Relaxed structures from a DFT study of an O vacancy near the interface of Al2O3 on As-terminated GaAs(001)

They can include metastable forms and reference structures, such as a clean host or a free molecule. Learned potentials proposed many of the starting structures, and made any amorphous part.

A reaction's end (Al56As56Ga48H5O77, charge +1), relaxed in HSE06:
242
Lattice="11.3358 0 0 0 11.3358 0 -0.0883 -0.3394 31.3893" pbc="T T T"
As 9.621 3.474 0.019
As 1.101 6.503 0.244
As 3.632 3.516 0.256
As 7.563 7.348 0.294
As 0.868 0.405 0.372
H 0.04 5.451 0.518
As 10.339 10.041 0.549
As 4.862 10.167 0.736
As 6.564 0.588 0.912
Ga 8.586 5.303 1.379
Ga 11.165 2.541 1.611
Ga 5.388 2.686 1.75
Ga 2.711 5.277 1.677
Ga 0.042 8.073 1.788
Ga 5.903 8.186 1.869
Ga 2.757 11.029 1.884
Ga 8.58 10.95 2.076
As 7.082 3.989 2.991
As 4.239 6.749 3.037
As 1.321 3.863 3.145
As 9.845 6.691 3.11
As 1.439 9.49 3.239
As 4.13 1.175 3.277
As 9.944 1.177 3.285
As 7.144 9.549 3.446
Ga 5.652 5.338 4.492
Ga 8.414 2.587 4.574
Ga 11.274 5.307 4.557
Ga 2.871 8.082 4.614
Ga 0.004 10.982 4.628
Ga 2.714 2.553 4.682
Ga 8.551 8.054 4.714
Ga 5.607 11.049 4.662
As 7.053 1.133 6.029
As 9.855 3.94 6.033
As 4.227 3.964 5.999
As 1.395 6.696 6.004
As 7.027 6.694 6.046
As 4.213 9.573 6.04
As 1.372 1.066 6.081
As 9.937 9.561 6.057
Ga 5.62 2.537 7.437
Ga 0.017 8.139 7.447
Ga 8.478 11.005 7.433
Ga 11.265 2.493 7.454
Ga 2.809 5.33 7.463
Ga 8.451 5.318 7.484
Ga 5.643 8.166 7.451
Ga 2.805 10.987 7.484
As 4.231 1.1 8.869
As 9.87 1.078 8.891
As 1.374 3.901 8.87
As 7.033 3.91 8.898
As 4.216 6.767 8.883
As 9.894 6.754 8.864
As 1.391 9.555 8.892
As 7.061 9.588 8.867
Ga 2.799 2.495 10.299
Ga 8.45 2.495 10.312
Ga 11.285 5.32 10.284
Ga 5.635 5.358 10.298
Ga 2.803 8.163 10.325
Ga 8.48 8.166 10.288
Ga 5.659 11.03 10.287
Ga 11.289 10.964 10.289
As 1.379 1.044 11.69
As 4.217 3.95 11.71
As 9.831 3.952 11.726
As 1.371 6.716 11.721
As 7.079 6.744 11.734
As 4.228 9.623 11.7
As 9.855 9.579 11.743
As 7.073 1.078 11.761
Ga 11.24 2.455 13.028
Ga 5.675 2.575 13.111
Ga 11.248 8.1 13.109
Ga 5.677 8.226 13.072
Ga 2.783 5.318 13.167
Ga 2.821 11.017 13.153
Ga 8.481 11.001 13.226
Ga 8.437 5.337 13.251
As 4.245 1.204 14.507
As 1.339 3.781 14.46
As 4.277 6.824 14.498
As 1.358 9.507 14.476
As 9.937 1.11 14.585
As 7.02 9.557 14.624
As 7.031 3.886 14.709
As 9.895 6.746 14.678
Ga 11.213 5.063 15.924
Ga 2.81 8.179 15.912
Ga 0.096 10.986 15.932
Ga 5.643 11.137 15.919
Ga 2.78 2.508 16.008
Ga 5.453 5.298 16.004
Ga 8.536 2.456 16.141
Ga 8.538 8.261 16.111
As 1.923 6.071 17.019
As 3.664 10.213 17.15
As 9.547 10.177 17.193
As 1.842 0.613 17.426
As 3.685 4.361 17.452
As 7.045 6.703 17.487
As 7.037 0.996 17.586
As 10.114 3.657 17.567
H 5.94 2.072 17.811
H 1.456 6.328 18.437
Al 8.662 5.258 18.642
Al 10.026 9.772 19.436
Al 4.213 10.27 19.482
Al 6.266 7.404 19.626
O 9.607 6.204 19.82
O 11.016 8.289 19.94
O 5.005 8.721 19.99
O 5.289 0.271 20.095
O 8.315 9.966 20.137
Al 7.26 0.097 20.218
O 8.179 4.327 20.185
O 2.561 10.319 20.189
O 2.712 1.983 20.282
O 2.245 7.478 20.262
Al 1.465 0.575 20.399
O 5.479 3.225 20.424
O 5.095 6.246 20.442
Al 1.244 9.079 20.414
O 8.268 1.562 20.54
O 0.033 10.622 20.452
Al 4.431 1.779 20.58
O 0.244 1.957 20.609
O 0.331 4.652 20.618
Al 3.93 7.542 20.74
Al 7.247 3.028 20.813
O 2.836 4.653 20.819
Al 1.572 5.888 20.795
H 7.437 7.744 20.805
Al 1.512 3.26 20.952
Al 9.856 4.745 20.962
Al 4.591 4.672 21.131
Al 9.948 7.394 21.061
Al 9.974 1.65 21.287
Al 7.864 9.293 21.88
O 9.681 3.253 22.073
O 9.595 8.856 22.08
O 7.223 10.948 22.11
O 1.05 9.014 22.183
O 1.747 0.599 22.288
O 4.386 1.69 22.348
O 9.817 6.039 22.253
Al 10.972 10.156 22.377
O 10.12 0.388 22.494
O 1.322 6.354 22.512
O 3.774 7.707 22.466
O 7.013 2.867 22.588
O 4.859 4.519 22.843
O 1.457 3.437 22.892
O 4.154 10.24 22.906
Al 3.394 0.376 23.015
Al 2.083 7.886 23.042
O 6.697 8.492 23.095
Al 4.954 8.818 23.258
Al 5.448 2.585 23.444
Al 8.562 3.048 23.428
Al 1.341 1.79 23.58
Al 1.307 5.049 23.724
Al 7.522 0.241 23.751
Al 9.55 5.915 23.985
O 11.199 10.31 24.18
O 8.648 1.543 24.25
O 6.017 0.93 24.36
O 8.477 4.501 24.361
O 8.762 7.409 24.44
O 2.743 1.123 24.487
O 8.656 10.396 24.53
Al 10.05 0.398 24.557
O -0.031 1.778 24.622
Al 4.612 5.046 24.58
O 2.77 5.612 24.575
O 11.117 5.36 24.692
O 2.074 8.488 24.678
Al 6.762 7.664 24.811
O 4.973 3.315 24.941
O 4.974 8.276 24.926
O 6.293 5.938 25.003
Al 9.128 8.891 25.354
Al 0.787 9.521 25.405
Al 7.487 4.886 25.836
Al 3.502 9.011 25.808
O 4.255 10.604 25.931
Al 5.617 0.368 26
Al 2.865 0.55 26.183
O 7.587 8.517 26.258
O 10.738 8.748 26.289
Al -0.014 1.968 26.415
Al 2.757 6.03 26.378
O 1.925 10.35 26.386
O 10.309 0.488 26.499
O 4.169 5.035 26.457
Al 10.846 5.118 26.545
O 8.985 5.618 26.574
Al 4.742 3.383 26.723
O 4.465 1.517 26.828
O 1.72 1.873 26.808
O 6.996 0.055 26.92
O 10.612 3.453 26.965
O 6.557 3.832 26.959
O 1.179 5.593 26.963
O 3.198 7.681 26.954
Al 7.718 8.402 27.989
Al 11.125 8.675 28.117
Al 10.337 0.292 28.276
O 3.776 3.158 28.408
Al 8.833 5.657 28.357
O 7.425 6.736 28.471
Al 6.95 0.13 28.637
Al 1.742 2.36 28.556
O 10.565 5.528 28.575
O 9.412 8.599 28.613
Al 4.457 1.399 28.743
O 11.217 1.755 28.688
Al 6.82 3.574 28.736
O 1.061 7.615 28.667
O 0.208 10.329 28.659
Al 2.981 7.708 28.753
O 8.489 4.032 28.86
Al 1.07 5.736 28.902
O 5.15 -0.239 28.982
O 6.247 1.929 28.977
Al 10.55 3.518 29.049
O 8.808 0.002 29.106
O 2.673 0.891 29.054
O 1.062 3.889 29.129
O 2.932 5.897 29.066
O 7.113 9.535 29.212
O 4.851 7.795 29.287
O 5.678 4.864 29.398
O 2.953 9.429 29.366
Al 3.923 4.488 29.632
Al 1.763 10.746 29.555
Al 6.119 6.578 29.739
Al 4.765 9.551 29.737
Al 8.797 9.718 29.964
H 6.848 0.42 30.844

A reaction's end (Al56As56Ga48H5O77, charge +1), relaxed in HSE06:
242
Lattice="11.3358 0 0 0 11.3358 0 -0.0883 -0.3394 31.3893" pbc="T T T"
As 9.618 3.462 0.03
As 3.619 3.503 0.268
As 1.096 6.495 0.255
As 7.557 7.34 0.3
As 0.865 0.407 0.377
H 0.036 5.445 0.536
As 10.34 10.041 0.556
As 4.861 10.165 0.742
As 6.564 0.586 0.91
Ga 8.586 5.297 1.384
Ga 11.166 2.544 1.622
Ga 5.387 2.684 1.75
Ga 2.712 5.276 1.683
Ga 0.042 8.072 1.793
Ga 5.903 8.186 1.876
Ga 2.758 11.03 1.885
Ga 8.581 10.952 2.079
As 7.08 3.989 2.99
As 4.239 6.75 3.039
As 9.844 6.691 3.111
As 1.323 3.865 3.151
As 1.441 9.492 3.238
As 4.13 1.176 3.277
As 9.944 1.179 3.288
As 7.146 9.551 3.448
Ga 5.656 5.342 4.491
Ga 8.416 2.592 4.572
Ga 11.276 5.312 4.558
Ga 2.874 8.087 4.613
Ga 0.009 10.985 4.626
Ga 2.718 2.556 4.682
Ga 8.555 8.056 4.713
Ga 5.609 11.053 4.66
As 7.055 1.139 6.023
As 9.857 3.945 6.03
As 4.232 3.969 5.994
As 1.398 6.703 5.999
As 7.031 6.699 6.044
As 4.217 9.579 6.037
As 1.377 1.071 6.079
As 9.943 9.564 6.05
Ga 5.627 2.546 7.431
Ga 11.271 2.501 7.448
Ga 0.025 8.148 7.441
Ga 5.649 8.176 7.446
Ga 8.486 11.012 7.419
Ga 2.816 5.34 7.454
Ga 8.457 5.326 7.481
Ga 2.812 10.995 7.481
As 4.24 1.111 8.861
As 9.876 1.082 8.877
As 1.382 3.912 8.858
As 7.039 3.918 8.893
As 4.222 6.776 8.873
As 9.903 6.765 8.855
As 1.4 9.563 8.885
As 7.073 9.601 8.854
Ga 2.811 2.513 10.286
Ga 8.458 2.497 10.298
Ga 11.3 5.335 10.272
Ga 5.643 5.372 10.288
Ga 2.814 8.173 10.317
Ga 8.488 8.178 10.276
Ga 5.678 11.048 10.274
Ga 11.297 10.976 10.277
As 1.39 1.059 11.667
As 4.226 3.968 11.701
As 9.842 3.959 11.695
As 1.385 6.727 11.716
As 7.086 6.761 11.718
As 4.254 9.632 11.675
As 9.866 9.588 11.731
As 7.083 1.094 11.761
Ga 11.259 2.481 13.002
Ga 5.686 2.603 13.108
Ga 11.257 8.112 13.102
Ga 5.692 8.243 13.069
Ga 2.85 11.035 13.107
Ga 2.804 5.338 13.167
Ga 8.446 5.34 13.211
Ga 8.492 11.003 13.214
As 1.353 3.797 14.448
As 1.405 9.527 14.428
As 9.939 1.145 14.547
As 4.247 1.221 14.48
As 4.296 6.848 14.504
As 9.902 6.724 14.64
As 7.037 9.563 14.627
As 7.031 3.94 14.697
Ga 0.171 11.066 15.823
Ga 5.648 -0.171 15.89
Ga 11.223 5.07 15.915
Ga 2.829 8.212 15.91
Ga 2.804 2.537 15.994
Ga 5.488 5.369 16.05
Ga 8.533 2.498 16.092
Ga 8.5 8.158 16.087
As 1.924 6.103 17.009
As 9.736 10.002 17.046
As 3.687 10.244 17.157
As 1.86 0.637 17.408
As 3.689 4.394 17.446
As 7.016 1.075 17.523
As 10.106 3.663 17.543
As 7.008 6.782 17.608
H 5.928 2.147 17.726
H 1.462 6.365 18.428
Al 8.654 5.274 18.608
H 8.318 10.359 18.681
Al 10.28 9.785 19.292
Al 4.245 10.289 19.499
O 9.659 6.199 19.748
O 8.442 10.277 19.672
Al 6.48 7.549 19.92
O 11.081 8.287 19.936
O 5.012 8.77 20.04
O 5.324 0.316 20.114
O 8.196 4.354 20.174
O 2.603 10.35 20.212
Al 7.229 0.142 20.319
O 2.724 2.009 20.274
O 2.288 7.491 20.28
Al 1.492 0.596 20.407
O 5.481 3.269 20.434
Al 1.312 9.082 20.444
O 0.102 10.634 20.412
O 8.23 1.597 20.597
Al 4.439 1.824 20.583
O 0.255 1.971 20.606
O 0.354 4.665 20.61
O 5.185 6.294 20.551
Al 7.244 3.086 20.822
O 2.86 4.684 20.834
Al 1.586 5.91 20.8
Al 3.978 7.559 20.763
Al 9.877 4.772 20.932
Al 1.526 3.28 20.951
Al 9.867 7.433 20.97
Al 4.614 4.721 21.164
Al 9.981 1.68 21.284
O 9.53 8.927 21.955
Al 7.716 8.986 21.968
O 7.302 10.77 22.032
O 9.69 3.281 22.069
O 9.796 6.08 22.202
O 1.035 9.026 22.196
O 1.767 0.615 22.282
O 4.396 1.698 22.347
Al 10.928 10.142 22.357
O 10.132 0.393 22.456
O 1.311 6.351 22.519
O 3.742 7.712 22.498
O 7.009 2.906 22.593
O 1.461 3.435 22.889
O 4.847 4.504 22.878
O 4.167 10.248 22.948
Al 3.404 0.386 23.019
Al 2.047 7.88 23.06
O 6.616 8.455 23.296
Al 5.448 2.608 23.44
Al 8.565 3.051 23.421
Al 4.871 8.795 23.359
Al 1.338 1.788 23.575
Al 7.536 0.173 23.69
Al 1.303 5.041 23.723
Al 9.556 5.92 23.94
O 8.638 1.512 24.189
O 11.172 10.3 24.168
O 6.036 0.881 24.313
O 8.481 4.503 24.362
O 8.824 7.413 24.43
O 2.739 1.127 24.489
O 8.648 10.376 24.538
Al 10.039 0.387 24.558
O -0.039 1.766 24.617
Al 4.587 5.021 24.612
O 2.755 5.594 24.594
O 11.106 5.339 24.674
O 2.022 8.467 24.699
Al 6.633 7.652 24.949
O 4.98 3.29 24.961
O 4.863 8.23 25.023
O 6.27 5.915 25.059
Al 9.106 8.868 25.363
Al 0.745 9.517 25.406
Al 7.495 4.867 25.848
Al 3.413 9.026 25.873
O 4.24 10.597 25.93
Al 5.618 0.352 25.971
Al 2.865 0.547 26.18
O 7.57 8.48 26.291
O 10.713 8.757 26.314
Al -0.021 1.958 26.411
Al 2.732 6.018 26.396
O 1.919 10.33 26.377
O 10.302 0.478 26.493
O 4.14 5.009 26.477
Al 10.825 5.1 26.527
O 8.979 5.604 26.597
Al 4.74 3.363 26.739
O 4.467 1.5 26.823
O 1.712 1.854 26.81
O 6.982 0.033 26.913
O 10.6 3.438 26.956
O 6.555 3.816 26.971
O 1.146 5.587 26.972
O 3.141 7.668 26.994
Al 7.716 8.373 28.026
Al 11.111 8.66 28.136
Al 10.327 0.279 28.273
O 3.769 3.131 28.416
Al 8.823 5.628 28.38
O 7.414 6.707 28.492
Al 6.936 0.106 28.631
Al 1.732 2.339 28.559
O 10.549 5.491 28.614
O 9.403 8.579 28.641
Al 4.449 1.372 28.739
O 11.205 1.742 28.686
Al 6.809 3.549 28.746
O 1.034 7.595 28.701
O 0.201 10.319 28.662
Al 2.954 7.684 28.788
O 8.478 4 28.873
Al 1.048 5.714 28.914
O 5.137 -0.267 28.979
O 6.236 1.903 28.978
O 8.798 -0.015 29.1
O 2.665 0.869 29.052
Al 10.542 3.505 29.063
O 1.058 3.866 29.134
O 2.912 5.871 29.078
O 7.104 9.52 29.226
O 4.834 7.771 29.306
O 5.664 4.839 29.41
O 2.938 9.41 29.384
Al 3.906 4.463 29.64
Al 1.751 10.732 29.568
Al 4.753 9.53 29.747
Al 6.102 6.552 29.758
Al 8.789 9.714 29.98
H 6.845 0.417 30.842
